First-principles data

Within HSE06, aluminum sulfide [I41md] is found to have a highest zone-centre vibration of the computed cell of 544.5 cm⁻¹. Li1 Sb1 Te2 [R-3m] was studied in PBEsol, where its bulk modulus equals 35 GPa. LuGaAl2O6 [R3m] was studied in r²SCAN, where its lattice constant a equals 3.193 Å, its lattice constant c equals 35.67 Å, its density equals 6.244 g/cm³ and its mean distance to the nearest neighbour equals 1.935 Å. Within r²SCAN, Pt1 Sb1 Te1 [Pmn21] is found to have a lowest optical phonon at the zone centre (negative if imaginary) of 63.37 cm⁻¹.